Computed values

Task: estimate the GGA-PBEsol result for SrCaZrPbO6 in R3 (+1.6% uniaxial strain along [1-100], other dimensions held) (remark: without LO-TO splitting).
Answer: ω_max(Γ) 675 cm-1

Task: estimate the r²SCAN result for Nb1 O4 Tl1 in Pnc2.
Answer: enthalpy of formation -2.01 eV atom⁻¹

Q: What does HSE give for Sc5Co4Pt in P4/mmm?
A: The c13 is 46.21 GPa, the c33 is 181.0 GPa, the c44 is 68.33 GPa, the maximum site-projected spin moment is 1.526 μB, the polycrystalline Poisson's ratio ν (Hill average) is 0.196 and the polycrystalline longitudinal sound velocity is 5.292 km/s.

Task: estimate the r²SCAN result for Fe1 Ir4 in R3̄m.
Answer: V/N 13.9 Å^3/atom